r2SCAN molecular dynamics gives the recoil ejection of S from the surface of initially clean Cu(110) surface with S at a coverage of 1.4 × 10¹⁴ cm⁻² (outermost surface S, 5-fold coordinated to Cu, one run after a 5.627 eV kick straight out along the normal, lateral cell area 0.72 nm², 0 K) a force pulling the S back (at 9.2 fs) of 2.37 eV/Å, a force pulling the S back (at 19.82 fs) of 3.07 eV/Å, a force pulling the S back (at 33.22 fs) of 2.67 eV/Å, a force pulling the S back (at 48.09 fs) of 1.32 eV/Å, a force pulling the S back (at 71.66 fs) of 0.77 eV/Å and a force pulling the S back (at 101.38 fs) of 0.32 eV/Å.